Calculated properties

monoclinic P21/c ZrO<sub>2</sub> with 3.12% cation-site Pb doping and 1.56% of O sites vacant for charge compensation, zero stress, one Zr<sub>31</sub>PbO<sub>63</sub> special quasirandom structure (SQS) / r2SCAN+rVV10 / effective coordination number of lead: 5.6 / average bond distance of Pb to its bonded neighbors: 2.402 angstrom / effective coordination number of zirconium: 6.7 / average bond distance of Zr to its bonded neighbors: 2.140 angstrom / effective coordination number of oxygen: 3.4 / average bond distance of O to its bonded neighbors: 2.143 angstrom